Relaxed structures from a DFT study of Zn on Zr's site in ZrO2 (P21/c)

They can include metastable forms and reference structures, such as a clean host or a free molecule. Learned potentials proposed many of the starting structures, and made any amorphous part.

A periodic cell (O96ZnZr47, charge -2), relaxed in HSE06:
144
Lattice="-4.2917 -10.4497 -5.2508 4.2917 -10.4497 5.2508 -11.1685 5.2249 5.2802" pbc="T T T"
Zr -3.399 -10.25 -3.75
O -4.957 -9.116 -2.729
O -4.513 -11.78 -2.458
O -4.493 -6.581 -2.498
O -2.617 -14.765 -1.835
O -2.616 -9.554 -1.834
O -7.78 -9.549 -1.813
O -2.625 -4.351 -1.83
Zr -6.068 -10.674 -1.504
Zr -6.044 -5.439 -1.522
Zr -3.823 -13.283 -1.096
Zr -8.967 -8.055 -1.081
Zr -3.811 -8.071 -1.1
O -2.107 -17.379 -0.779
O -7.269 -12.164 -0.77
O -2.116 -12.157 -0.782
O -12.395 -6.945 -0.773
O -7.251 -6.937 -0.779
O -2.104 -6.95 -0.79
O -0.213 -19.638 -0.092
O -5.384 -14.397 -0.119
O -0.233 -14.407 -0.128
O -10.524 -9.183 -0.106
O -5.386 -9.178 -0.108
O -0.223 -9.179 -0.129
O -10.522 -3.96 -0.106
O -0.227 -3.976 -0.124
O -5.376 -3.948 -0.114
O -10.072 -6.496 0.148
O -4.923 -6.491 0.13
O -4.942 -11.719 0.153
O -3.05 -13.961 0.796
O -8.2 -8.728 0.815
O -3.059 -8.739 0.799
O -13.335 -3.538 0.81
O -8.2 -3.504 0.814
O -3.046 -3.515 0.807
Zr -1.323 -18.096 1.092
Zr -6.511 -12.851 1.12
Zr -1.334 -12.838 1.108
Zr -11.655 -7.617 1.12
Zr -6.489 -7.61 1.112
Zr -1.338 -7.621 1.107
Zr -11.658 -2.394 1.117
Zr -6.486 -2.385 1.112
Zr -1.326 -2.354 1.078
Zr -4.234 -15.456 1.537
Zr 0.907 -15.453 1.522
Zr -4.254 -10.229 1.545
Zr 0.943 -10.226 1.545
Zr -9.401 -5.002 1.547
Zr -4.244 -4.992 1.526
Zr 0.912 -4.989 1.517
Zr -4.245 0.229 1.537
Zr -9.405 -10.228 1.553
O -2.527 -16.57 1.843
O -2.551 -11.357 1.848
O -7.683 -6.113 1.842
O -2.538 -6.123 1.839
O -7.692 -0.886 1.842
O -7.691 -11.344 1.855
O -12.821 -6.123 1.871
O -2.546 -0.889 1.861
O -5.798 -14.33 2.516
O -0.654 -14.336 2.494
O -10.96 -9.093 2.527
O -5.817 -9.104 2.517
O -0.714 -9.106 2.496
O -10.96 -3.879 2.524
O -5.81 -3.88 2.512
O -0.65 -3.878 2.506
O -5.813 1.352 2.515
O -5.346 -17.017 2.77
O -10.51 -11.755 2.789
O -5.367 -11.794 2.778
O -0.216 -11.793 2.755
O -10.497 -6.559 2.78
O -5.358 -6.57 2.757
O -0.209 -6.568 2.753
O -10.512 -1.34 2.777
O -5.369 -1.341 2.768
O -8.612 -14.776 3.442
O -3.472 -14.775 3.434
O -8.634 -9.554 3.441
O -3.492 -9.559 3.434
O 1.602 -9.515 3.396
O -8.633 -4.33 3.438
O -3.482 -4.327 3.426
O -8.644 0.916 3.429
Zr -6.924 -15.9 3.741
Zr -1.764 -10.665 3.731
Zr -6.922 -5.453 3.745
Zr -1.769 -5.445 3.73
Zr -6.946 -0.208 3.739
Zr -12.079 -10.674 3.761
Zr -6.935 -10.682 3.76
Zr -12.076 -5.449 3.757
Zr -12.072 -0.223 3.758
Zr 0.481 -8.074 4.143
Zr -9.867 -13.328 4.174
Zr -4.673 -13.282 4.17
Zr 0.542 -13.251 4.168
Zr -9.826 -8.055 4.182
Zr -4.689 -8.061 4.171
Zr -9.828 -2.833 4.178
Zr -4.684 -2.842 4.176
Zr -9.882 2.457 4.168
O -8.128 -12.17 4.484
O -2.966 -12.162 4.475
O 2.214 -12.192 4.484
O -8.108 -6.957 4.458
O -2.968 -6.942 4.463
O -8.121 -1.706 4.47
O -6.236 -9.193 5.149
O -1.097 -9.178 5.137
O -6.25 -3.96 5.134
O -10.941 -11.721 5.407
O -5.791 -11.726 5.402
O -0.636 -11.709 5.389
O -10.955 -6.504 5.4
O -5.792 -6.492 5.376
O -0.653 -6.473 5.392
O -10.941 -1.276 5.406
O -5.791 -1.269 5.402
O -10.828 3.85 5.526
O -9.07 -8.744 6.068
O -3.913 -8.726 6.056
O 1.228 -8.722 6.062
O -9.06 -3.491 6.056
O -3.915 -3.516 6.056
O -9.035 1.686 6.061
Zr -7.366 -7.573 6.414
Zr -2.205 -7.602 6.363
Zr -7.346 -2.386 6.387
Zr -5.118 -10.211 6.806
Zr -5.155 -5.02 6.834
O -8.575 -6.131 7.04
O -8.554 -11.358 7.113
O -3.38 -6.109 7.098
O -8.555 -0.901 7.123
O -6.613 -3.801 7.744
O -6.7 -9.111 7.783
O -6.156 -6.582 7.983
Zn -7.917 -5.376 9

A periodic cell (O96ZnZr47), relaxed in HSE06:
144
Lattice="-4.2917 -10.4497 -5.2508 4.2917 -10.4497 5.2508 -11.1685 5.2249 5.2802" pbc="T T T"
Zr -3.437 -10.287 -3.714
O -4.949 -9.094 -2.751
O -4.51 -6.571 -2.502
O -4.406 -11.716 -2.402
O -2.592 -14.759 -1.845
O -7.766 -9.545 -1.831
O -2.608 -9.536 -1.844
O -2.656 -4.398 -1.835
Zr -6.053 -10.692 -1.55
Zr -6.084 -5.467 -1.52
Zr -3.824 -13.274 -1.111
Zr -8.972 -8.075 -1.09
Zr -3.819 -8.069 -1.104
O -2.101 -17.386 -0.786
O -7.268 -12.155 -0.772
O -2.094 -12.167 -0.779
O -2.108 -6.95 -0.778
O -12.459 -6.917 -0.754
O -7.277 -6.926 -0.76
O -0.17 -4.054 -0.165
O -0.208 -19.583 -0.102
O -5.39 -14.403 -0.099
O -0.208 -14.39 -0.126
O -10.537 -9.178 -0.102
O -5.378 -9.18 -0.124
O -0.243 -9.185 -0.106
O -10.537 -3.96 -0.098
O -5.413 -3.955 -0.149
O -10.099 -6.5 0.148
O -4.929 -6.479 0.13
O -4.943 -11.73 0.159
O -3.055 -3.442 0.651
O -3.053 -13.97 0.791
O -8.191 -8.752 0.79
O -3.057 -8.735 0.799
O -13.346 -3.532 0.813
O -8.192 -3.535 0.799
Zr -1.341 -18.048 1.115
Zr -6.494 -12.836 1.118
Zr -1.367 -12.839 1.097
Zr -11.66 -7.616 1.124
Zr -6.479 -7.613 1.112
Zr -1.361 -7.597 1.106
Zr -11.647 -2.41 1.141
Zr -6.488 -2.393 1.115
Zn -1.419 -2.489 1.305
Zr 0.925 -15.473 1.52
Zr -4.262 -15.444 1.538
Zr -9.395 -10.215 1.546
Zr -4.257 -10.229 1.525
Zr 0.793 -10.196 1.547
Zr 0.879 -4.979 1.518
Zr -4.195 -4.939 1.487
Zr -4.193 0.189 1.542
Zr -9.398 -5.012 1.554
O -2.551 -16.571 1.849
O -2.557 -11.348 1.845
O -2.527 -6.087 1.823
O -2.5 -0.859 1.8
O -7.704 -11.358 1.877
O -7.722 -6.179 1.904
O -12.859 -6.131 1.866
O -7.694 -0.921 1.875
O -5.824 -14.33 2.525
O -0.665 -14.337 2.498
O -10.957 -9.112 2.526
O -5.811 -9.106 2.515
O -0.667 -9.104 2.51
O -10.956 -3.899 2.54
O -5.799 -3.883 2.493
O -0.633 -3.891 2.549
O -5.817 1.335 2.523
O -5.369 -17.021 2.771
O -10.51 -11.802 2.771
O -5.366 -11.79 2.778
O -0.263 -11.79 2.754
O -10.521 -6.572 2.788
O -5.357 -6.563 2.755
O -0.215 -6.574 2.766
O -10.507 -1.368 2.791
O -5.36 -1.344 2.761
O -8.644 -14.772 3.42
O -3.486 -14.765 3.42
O 2.304 -12.237 3.426
O 1.675 -9.59 3.445
O -8.604 -9.497 3.426
O -3.482 -9.547 3.421
O -8.608 -4.305 3.415
O -3.459 -4.289 3.378
O -8.633 0.905 3.443
Zr -12.081 -10.664 3.742
Zr -6.915 -10.666 3.741
Zr -12.096 -5.449 3.749
Zr -6.913 -5.446 3.742
Zr -1.75 -5.418 3.728
Zr -6.938 -15.913 3.755
Zr -1.796 -10.679 3.755
Zr -12.072 -0.246 3.771
Zr -6.929 -0.213 3.75
Zr 0.412 -13.346 4.094
Zr -4.647 -8.04 4.147
Zr -9.788 -13.255 4.198
Zr -4.69 -13.293 4.174
Zr 0.483 -8.052 4.177
Zr -9.832 -8.05 4.197
Zr -9.832 -2.856 4.189
Zr -4.669 -2.827 4.154
Zr -9.9 2.391 4.208
O -2.986 -12.153 4.494
O -8.114 -12.147 4.495
O -2.957 -6.929 4.464
O -8.136 -1.724 4.511
O -8.178 -6.824 4.642
O -6.243 -9.161 5.149
O -1.085 -9.185 5.133
O -6.227 -3.964 5.14
O -11.09 3.963 5.337
O -10.938 -11.71 5.401
O -5.791 -11.714 5.406
O -0.618 -11.739 5.363
O -10.948 -6.482 5.43
O -5.77 -6.513 5.374
O -0.631 -6.496 5.391
O -10.936 -1.326 5.428
O -5.799 -1.267 5.396
O -9.019 -8.787 6.05
O -3.904 -8.747 6.048
O -3.9 -3.522 6.038
O 1.24 -8.708 6.052
O -9.025 -3.637 6.079
O -9.068 1.72 6.063
Zr -7.278 -7.711 6.349
Zr -2.186 -7.634 6.366
Zr -7.363 -2.38 6.372
Zr -5.082 -10.243 6.814
Zr -5.08 -5.015 6.774
O -8.546 -11.372 7.11
O -3.397 -6.136 7.102
O -8.566 -0.921 7.116
O -8.783 -6.423 7.392
O -6.659 -9.134 7.77
O -6.687 -3.904 7.78
O -6.25 -6.549 7.956
Zr -7.659 -5.313 9.038

A periodic cell (O96ZnZr47, charge +2, net moment 2 μB), relaxed in HSE06:
144
Lattice="-4.2917 -10.4497 -5.2508 4.2917 -10.4497 5.2508 -11.1685 5.2249 5.2802" pbc="T T T"
Zr -3.465 -10.332 -3.733
O -4.973 -9.143 -2.727
O -4.507 -11.776 -2.47
O -4.505 -6.583 -2.503
O -2.539 -9.408 -2.034
O -2.576 -4.257 -1.874
O -2.635 -14.743 -1.843
O -7.771 -9.566 -1.848
Zr -6.081 -10.672 -1.502
Zr -6.077 -5.479 -1.523
Zr -3.831 -13.268 -1.065
Zr -8.955 -8.091 -1.084
Zr -3.807 -8.066 -1.115
O -2.077 -17.408 -0.796
O -7.273 -12.175 -0.76
O -2.156 -12.088 -0.756
O -12.39 -6.97 -0.762
O -7.269 -6.944 -0.772
O -2.144 -6.879 -0.745
O -5.386 -14.402 -0.096
O -0.232 -14.388 -0.116
O -10.521 -9.183 -0.095
O -5.37 -9.185 -0.122
O -0.226 -9.164 -0.134
O -5.399 -3.97 -0.123
O -0.26 -3.957 -0.136
O -10.453 -3.95 -0.09
O -0.129 -19.559 -0.036
O -4.95 -11.725 0.148
O -4.928 -6.501 0.129
O -10.068 -6.501 0.152
O -13.068 -3.851 0.483
O -3.011 -8.799 0.729
O -3.041 -3.527 0.735
O -3.041 -13.97 0.786
O -8.173 -8.766 0.778
O -8.167 -3.508 0.817
Zr -1.349 -18.098 1.116
Zr -6.519 -12.863 1.134
Zr -1.348 -12.817 1.099
Zr -11.677 -7.631 1.128
Zr -6.476 -7.626 1.107
Zr -1.352 -7.604 1.101
Zr -6.478 -2.393 1.127
Zr -1.325 -2.429 1.138
Zr -11.53 -2.342 1.118
Zr -4.245 -15.451 1.532
Zr 0.917 -15.444 1.533
Zr -9.4 -10.204 1.544
Zr -4.244 -10.241 1.526
Zr 0.862 -10.18 1.499
Zr -4.232 -5.006 1.537
Zr 0.898 -5.005 1.512
Zr -4.253 0.215 1.52
Zr -9.377 -4.995 1.56
O -2.552 -16.589 1.842
O -2.53 -0.92 1.796
O -7.716 -11.366 1.88
O -2.554 -11.368 1.875
O -12.887 -6.184 1.895
O -7.704 -6.161 1.877
O -2.56 -6.163 1.89
O -7.67 -0.889 1.857
O -5.84 -14.35 2.547
O -0.661 -14.348 2.508
O -10.972 -9.082 2.538
O -5.798 -9.12 2.506
O -0.664 -9.105 2.503
O -10.943 -3.856 2.511
O -5.801 -3.895 2.511
O -0.667 -3.874 2.517
O -5.809 1.349 2.513
O -0.205 -11.802 2.735
O -5.365 -17.026 2.779
O -5.367 -11.799 2.773
O -10.555 -11.701 2.775
O -5.355 -6.577 2.752
O -0.202 -6.571 2.761
O -10.526 -6.541 2.777
O -10.494 -1.325 2.768
O -5.35 -1.349 2.766
O 1.705 -9.603 3.345
O -3.476 -14.775 3.417
O -8.612 -9.497 3.413
O -3.451 -9.52 3.41
O -8.62 -4.313 3.43
O -3.465 -4.308 3.42
O -8.626 0.914 3.44
Zr -6.928 -10.66 3.724
Zr -1.76 -10.665 3.736
Zr -12.088 -5.431 3.723
Zr -6.927 -5.443 3.717
Zr -6.823 -15.939 3.84
Zr -12.134 -10.619 3.753
Zr -1.758 -5.455 3.753
Zr -12.074 -0.238 3.759
Zr -6.919 -0.208 3.752
Zr 0.385 -13.333 4.125
Zr -4.648 -8.059 4.141
Zr 0.527 -8.108 4.132
Zr -4.635 -13.28 4.158
Zr -9.941 -13.093 4.173
Zr -9.86 -8.051 4.18
Zr -9.814 -2.824 4.179
Zr -4.674 -2.837 4.176
Zr -9.865 2.438 4.177
O 2.215 -12.138 4.329
O -8.685 -14.78 4.375
O -8.139 -12.138 4.514
O -2.949 -12.147 4.492
O -8.168 -6.894 4.546
O -3.002 -6.874 4.549
O -8.11 -1.703 4.486
O -6.218 -9.171 5.136
O -1.09 -9.173 5.143
O -6.261 -3.974 5.121
O -5.791 -6.52 5.342
O -10.936 -11.699 5.411
O -5.774 -11.707 5.403
O -0.596 -11.736 5.364
O -10.967 -6.484 5.394
O -0.645 -6.495 5.403
O -10.953 -1.267 5.393
O -5.789 -1.273 5.406
O -10.922 3.85 5.488
O -9.032 -8.792 6.045
O 1.258 -8.762 6.022
O -9.073 1.689 6.048
O -3.909 -8.692 6.071
O -9.066 -3.472 6.064
O -3.944 -3.537 6.125
Zr -7.288 -7.712 6.362
Zr -2.21 -7.578 6.394
Zr -7.352 -2.367 6.371
O -8.508 -6.084 6.719
Zr -5.205 -5.092 6.689
Zr -5.052 -10.21 6.822
O -8.595 -11.47 7.139
O -8.568 -0.887 7.114
O -3.47 -6.019 7.253
O -6.658 -9.13 7.783
O -6.409 -3.783 7.775
O -6.3 -6.542 7.977
Zn -7.69 -5.217 9.037

A periodic cell (O96ZnZr47, charge +1, net moment 1 μB), relaxed in HSE06:
144
Lattice="-4.2917 -10.4497 -5.2508 4.2917 -10.4497 5.2508 -11.1685 5.2249 5.2802" pbc="T T T"
Zr -3.461 -10.33 -3.726
O -4.97 -9.135 -2.724
O -4.499 -11.764 -2.484
O -4.507 -6.582 -2.503
O -2.536 -9.412 -2.032
O -2.63 -14.73 -1.856
O -2.599 -4.353 -1.864
O -7.769 -9.55 -1.839
Zr -6.084 -10.678 -1.505
Zr -6.046 -5.44 -1.518
Zr -3.834 -13.263 -1.087
Zr -8.945 -8.079 -1.085
Zr -3.809 -8.067 -1.117
O -2.092 -17.386 -0.785
O -2.152 -12.088 -0.763
O -12.378 -6.978 -0.776
O -7.26 -6.923 -0.773
O -2.133 -6.908 -0.754
O -7.281 -12.171 -0.749
O -5.385 -14.392 -0.106
O -0.23 -14.39 -0.126
O -10.513 -9.184 -0.101
O -5.373 -9.18 -0.12
O -0.223 -9.171 -0.136
O -10.453 -3.952 -0.097
O -5.377 -3.951 -0.119
O -0.229 -3.983 -0.142
O -0.155 -19.571 -0.037
O -4.949 -11.723 0.141
O -4.92 -6.498 0.124
O -10.064 -6.499 0.15
O -13.076 -3.851 0.474
O -3.015 -8.804 0.729
O -3.038 -13.968 0.773
O -8.174 -8.755 0.783
O -8.166 -3.511 0.809
O -3.042 -3.543 0.773
Zr -1.353 -18.088 1.121
Zr -6.522 -12.865 1.129
Zr -1.339 -12.823 1.107
Zr -11.676 -7.633 1.121
Zr -6.473 -7.624 1.098
Zr -1.357 -7.602 1.098
Zr -6.462 -2.398 1.112
Zr -1.361 -2.394 1.062
Zr -11.531 -2.348 1.108
Zr -4.235 -15.442 1.527
Zr 0.915 -15.45 1.538
Zr -9.403 -10.202 1.543
Zr -4.243 -10.243 1.526
Zr 0.858 -10.17 1.503
Zr -4.246 -5.005 1.529
Zr 0.888 -4.992 1.503
Zr -4.252 0.22 1.524
Zr -9.374 -4.994 1.556
O -2.547 -16.576 1.845
O -7.715 -11.359 1.874
O -2.555 -11.377 1.878
O -12.877 -6.18 1.889
O -7.703 -6.16 1.875
O -2.564 -6.162 1.881
O -7.666 -0.89 1.852
O -2.544 -0.911 1.85
O -5.833 -14.35 2.542
O -0.641 -14.329 2.494
O -10.968 -9.077 2.531
O -5.799 -9.122 2.504
O -0.68 -9.096 2.496
O -10.943 -3.86 2.505
O -5.808 -3.897 2.512
O -0.668 -3.872 2.502
O -5.806 1.354 2.509
O -0.193 -11.773 2.735
O -5.358 -6.581 2.743
O -5.358 -17.022 2.776
O -5.369 -11.8 2.768
O -10.557 -11.689 2.782
O -0.205 -6.564 2.757
O -10.52 -6.541 2.779
O -5.35 -1.351 2.771
O -10.484 -1.334 2.758
O 1.689 -9.55 3.327
O -3.464 -14.76 3.41
O -8.613 -9.5 3.417
O -3.452 -9.524 3.408
O -8.62 -4.316 3.425
O -3.477 -4.315 3.426
O -8.624 0.913 3.43
Zr -6.932 -10.665 3.722
Zr -1.754 -10.669 3.739
Zr -12.084 -5.437 3.724
Zr -6.928 -5.448 3.716
Zr -1.76 -5.438 3.738
Zr -6.919 -0.21 3.747
Zr -6.822 -15.942 3.833
Zr -12.137 -10.619 3.751
Zr -12.072 -0.247 3.752
Zr 0.527 -13.263 4.143
Zr -4.646 -8.06 4.136
Zr 0.512 -8.09 4.129
Zr -4.634 -13.279 4.154
Zr -9.958 -13.115 4.164
Zr -9.856 -8.05 4.184
Zr -9.812 -2.825 4.176
Zr -4.677 -2.843 4.18
Zr -9.872 2.438 4.161
O -8.686 -14.789 4.37
O 2.207 -12.204 4.431
O -8.141 -12.151 4.497
O -2.961 -12.139 4.49
O -8.167 -6.897 4.548
O -2.996 -6.877 4.537
O -8.108 -1.703 4.481
O -6.216 -9.173 5.133
O -1.093 -9.157 5.137
O -6.263 -3.978 5.118
O -5.791 -6.517 5.325
O -10.943 -11.711 5.412
O -5.777 -11.709 5.395
O -0.62 -11.713 5.376
O -10.962 -6.488 5.396
O -0.647 -6.481 5.4
O -10.951 -1.281 5.392
O -5.79 -1.274 5.411
O -10.886 3.868 5.468
O 1.258 -8.763 6.019
O -9.061 1.689 6.042
O -9.035 -8.787 6.058
O -3.909 -8.689 6.068
O -9.06 -3.478 6.05
O -3.936 -3.541 6.119
Zr -7.281 -7.71 6.366
Zr -2.21 -7.572 6.387
Zr -7.352 -2.37 6.377
O -8.51 -6.085 6.743
Zr -5.218 -5.098 6.697
Zr -5.049 -10.215 6.817
O -8.589 -11.489 7.122
O -8.572 -0.891 7.115
O -3.459 -6.011 7.244
O -6.667 -9.15 7.775
O -6.374 -3.753 7.75
O -6.252 -6.58 7.937
Zn -7.901 -5.344 9.253

A periodic cell (O96ZnZr47, charge -1, net moment 1 μB), relaxed in HSE06:
144
Lattice="-4.2917 -10.4497 -5.2508 4.2917 -10.4497 5.2508 -11.1685 5.2249 5.2802" pbc="T T T"
Zr -3.44 -10.29 -3.73
O -4.95 -9.098 -2.756
O -4.507 -6.575 -2.506
O -4.398 -11.712 -2.394
O -2.598 -14.758 -1.846
O -7.769 -9.558 -1.83
O -2.602 -9.535 -1.846
O -2.65 -4.371 -1.85
Zr -6.048 -10.703 -1.552
Zr -6.084 -5.473 -1.524
Zr -3.824 -13.272 -1.113
Zr -8.973 -8.079 -1.098
Zr -3.814 -8.074 -1.107
O -2.107 -17.376 -0.787
O -7.264 -12.168 -0.777
O -2.089 -12.166 -0.781
O -7.267 -6.952 -0.78
O -12.434 -6.931 -0.763
O -2.109 -6.947 -0.782
O -0.173 -4.05 -0.158
O -0.224 -19.597 -0.124
O -5.388 -14.404 -0.103
O -0.223 -14.402 -0.129
O -10.537 -9.181 -0.11
O -5.375 -9.188 -0.124
O -0.226 -9.194 -0.12
O -10.539 -3.964 -0.105
O -5.438 -3.974 -0.13
O -10.085 -6.5 0.14
O -4.929 -6.495 0.126
O -4.941 -11.733 0.162
O -3.085 -3.499 0.706
O -3.051 -13.965 0.794
O -8.2 -8.745 0.799
O -3.05 -8.746 0.793
O -13.358 -3.531 0.809
O -8.211 -3.512 0.807
Zr -1.337 -18.06 1.101
Zr -6.495 -12.839 1.117
Zr -1.348 -12.84 1.095
Zr -11.656 -7.612 1.118
Zr -6.484 -7.62 1.107
Zr -1.342 -7.619 1.106
Zr -11.661 -2.406 1.13
Zr -6.501 -2.387 1.116
Zn -1.437 -2.509 1.259
Zr 0.913 -15.463 1.517
Zr -4.256 -15.446 1.531
Zr -9.398 -10.226 1.543
Zr -4.252 -10.232 1.527
Zr 0.895 -10.229 1.539
Zr -9.401 -5.009 1.545
Zr -4.216 -4.974 1.508
Zr 0.877 -4.977 1.517
Zr -4.186 0.183 1.536
O -2.549 -16.576 1.841
O -2.545 -11.352 1.842
O -2.53 -6.118 1.834
O -2.503 -0.879 1.813
O -7.697 -11.353 1.862
O -12.849 -6.126 1.857
O -7.696 -6.138 1.852
O -7.702 -0.902 1.854
O -5.819 -14.331 2.518
O -0.68 -14.349 2.499
O -10.957 -9.105 2.52
O -5.813 -9.112 2.511
O -0.654 -9.119 2.503
O -10.959 -3.885 2.528
O -5.807 -3.883 2.502
O -0.64 -3.889 2.544
O -5.811 1.334 2.513
O -5.363 -17.026 2.764
O -10.512 -11.795 2.768
O -5.365 -11.793 2.777
O -0.228 -11.807 2.751
O -10.515 -6.567 2.774
O -5.362 -6.575 2.758
O -0.21 -6.576 2.758
O -10.519 -1.347 2.784
O -5.368 -1.346 2.759
O -8.633 -14.775 3.423
O -3.495 -14.782 3.428
O -3.481 -9.552 3.422
O -8.627 -9.541 3.436
O 1.69 -9.537 3.421
O -8.625 -4.325 3.425
O -3.475 -4.317 3.403
O -8.643 0.907 3.433
Zr -6.933 -15.913 3.746
Zr -12.086 -10.668 3.74
Zr -6.92 -10.668 3.749
Zr -1.776 -10.677 3.738
Zr -12.089 -5.446 3.748
Zr -6.916 -5.448 3.733
Zr -1.755 -5.428 3.725
Zr -6.936 -0.209 3.734
Zr -12.081 -0.232 3.767
Zr 0.399 -13.354 4.136
O 2.189 -12.198 4.118
Zr -9.811 -13.275 4.185
Zr -4.688 -13.289 4.17
Zr -9.834 -8.055 4.178
Zr -4.666 -8.054 4.159
Zr 0.482 -8.063 4.157
Zr -9.835 -2.842 4.181
Zr -4.675 -2.832 4.153
Zr -9.893 2.395 4.209
O -8.117 -12.163 4.483
O -2.98 -12.163 4.476
O -8.132 -6.915 4.508
O -2.964 -6.938 4.466
O -8.126 -1.716 4.484
O -6.242 -9.174 5.144
O -1.083 -9.187 5.125
O -6.235 -3.959 5.135
O -10.939 -11.716 5.397
O -5.798 -11.72 5.403
O -0.641 -11.74 5.371
O -10.933 -6.498 5.412
O -5.788 -6.497 5.384
O -0.636 -6.491 5.384
O -10.939 -1.32 5.42
O -5.794 -1.267 5.39
O -11.019 3.964 5.351
O -3.907 -8.741 6.05
O 1.24 -8.718 6.046
O -3.908 -3.515 6.043
O -9.057 -8.744 6.061
O -9.044 -3.551 6.06
O -9.061 1.718 6.067
Zr -7.348 -7.625 6.376
Zr -2.188 -7.63 6.358
Zr -7.361 -2.378 6.367
Zr -5.114 -10.221 6.805
Zr -5.09 -5.009 6.779
O -8.553 -11.359 7.098
O -3.39 -6.128 7.095
O -8.56 -0.904 7.107
O -8.585 -6.17 7.176
O -6.686 -9.102 7.767
O -6.668 -3.887 7.77
O -6.202 -6.557 7.996
Zr -7.697 -5.385 9.002

A periodic cell (O96ZnZr47, charge -2), relaxed in HSE06:
144
Lattice="-4.2917 -10.4497 -5.2508 4.2917 -10.4497 5.2508 -11.1685 5.2249 5.2802" pbc="T T T"
Zr -3.436 -10.296 -3.733
O -4.948 -9.087 -2.746
O -4.494 -6.562 -2.497
O -4.383 -11.689 -2.376
O -2.596 -14.75 -1.841
O -7.769 -9.547 -1.812
O -2.588 -9.525 -1.84
O -2.615 -4.346 -1.846
Zr -6.048 -10.708 -1.543
Zr -6.059 -5.442 -1.515
Zr -3.829 -13.263 -1.121
Zr -8.966 -8.068 -1.094
Zr -3.809 -8.074 -1.106
O -2.109 -17.379 -0.788
O -7.268 -12.173 -0.762
O -2.083 -12.165 -0.781
O -12.394 -6.954 -0.775
O -7.258 -6.94 -0.78
O -2.107 -6.938 -0.78
O -0.166 -4.037 -0.158
O -0.255 -19.627 -0.12
O -5.388 -14.397 -0.101
O -0.222 -14.408 -0.127
O -10.525 -9.183 -0.107
O -5.372 -9.183 -0.116
O -0.22 -9.194 -0.123
O -10.537 -3.963 -0.106
O -5.435 -3.956 -0.125
O -10.071 -6.493 0.144
O -4.927 -6.495 0.13
O -4.944 -11.733 0.171
O -3.047 -13.96 0.795
O -8.202 -8.733 0.813
O -3.046 -8.748 0.793
O -13.369 -3.529 0.808
O -8.212 -3.504 0.813
O -3.119 -3.545 0.774
Zr -1.335 -18.065 1.107
Zr -6.499 -12.844 1.123
Zr -1.338 -12.84 1.105
Zr -11.646 -7.611 1.119
Zr -6.485 -7.619 1.108
Zr -1.34 -7.613 1.11
Zn -1.469 -2.46 1.099
Zr -11.672 -2.406 1.123
Zr -6.485 -2.393 1.111
Zr 0.909 -15.454 1.526
Zr -4.243 -15.442 1.53
Zr -9.399 -10.228 1.547
Zr -4.251 -10.23 1.531
Zr 0.914 -10.231 1.531
Zr -9.399 -5.004 1.547
Zr -4.239 -4.987 1.52
Zr 0.872 -4.96 1.523
Zr -4.182 0.189 1.548
O -2.535 -16.564 1.841
O -2.546 -11.356 1.846
O -7.686 -6.12 1.844
O -2.536 -6.131 1.848
O -7.693 -11.347 1.861
O -12.825 -6.117 1.856
O -7.694 -0.901 1.851
O -2.509 -0.869 1.863
O -5.813 -14.333 2.52
O -0.654 -14.333 2.5
O -10.954 -9.101 2.523
O -5.814 -9.118 2.512
O -0.663 -9.106 2.501
O -10.957 -3.879 2.524
O -5.821 -3.886 2.517
O -0.642 -3.875 2.538
O -5.806 1.338 2.514
O -0.217 -11.784 2.748
O -5.355 -17.022 2.761
O -10.513 -11.787 2.777
O -5.367 -11.796 2.783
O -10.502 -6.565 2.776
O -5.373 -6.589 2.768
O -0.204 -6.567 2.757
O -5.363 -1.351 2.767
O -10.513 -1.344 2.783
O -8.633 -14.786 3.437
O -3.488 -14.775 3.429
O -8.634 -9.556 3.445
O -3.48 -9.552 3.423
O 1.668 -9.543 3.416
O -8.633 -4.335 3.442
O -3.495 -4.339 3.439
O -8.634 0.899 3.433
Zr -6.928 -15.912 3.742
Zr -12.089 -10.669 3.745
Zr -1.765 -10.675 3.737
Zr -6.919 -5.451 3.74
Zr -12.085 -5.445 3.749
Zr -1.755 -5.416 3.72
Zr -6.931 -0.212 3.734
Zr -6.926 -10.677 3.755
Zr -12.068 -0.226 3.767
Zr -9.844 -13.303 4.184
Zr -4.683 -13.286 4.174
Zr 0.512 -13.286 4.174
Zr -9.833 -8.057 4.177
Zr -4.665 -8.058 4.164
Zr 0.476 -8.06 4.152
Zr -9.832 -2.834 4.183
Zr -4.677 -2.839 4.166
Zr -9.876 2.405 4.212
O 2.162 -12.156 4.389
O -8.126 -12.177 4.475
O -2.98 -12.156 4.477
O -8.113 -6.949 4.472
O -2.959 -6.942 4.47
O -8.117 -1.718 4.48
O -6.236 -9.181 5.143
O -1.085 -9.176 5.122
O -6.244 -3.96 5.145
O -10.942 -11.723 5.405
O -5.804 -11.723 5.405
O -0.646 -11.719 5.384
O -10.927 -6.503 5.409
O -5.785 -6.495 5.391
O -0.634 -6.482 5.383
O -10.939 -1.308 5.42
O -5.792 -1.268 5.4
O -10.878 3.968 5.361
O -9.062 -8.733 6.067
O -3.905 -8.739 6.055
O 1.235 -8.712 6.051
O -9.062 -3.508 6.069
O -3.92 -3.512 6.065
O -9.043 1.715 6.071
Zr -7.352 -7.61 6.375
Zr -2.189 -7.622 6.358
Zr -7.361 -2.379 6.383
Zr -5.11 -10.222 6.807
Zr -5.117 -5.005 6.801
O -8.552 -11.356 7.1
O -8.538 -6.105 7.087
O -3.395 -6.126 7.098
O -8.557 -0.893 7.112
O -6.679 -9.104 7.764
O -6.663 -3.87 7.777
O -6.222 -6.572 8.007
Zr -7.796 -5.491 9.042
